GaAl2La3Ca3Si3 (C2); r2SCAN meta-GGA; volume: 26.6 Å³/atom
ZnRuNbHf (I4/mmm); r²SCAN+SOC; volume: 16.6 Å³/atom